DFT results

SrLa2Pd2 [P4/mbm, No. 127] was studied in r2SCAN, where its interband ε2 (3 eV) equals 8.5 and its interband ε2 (5 eV) equals 5.5.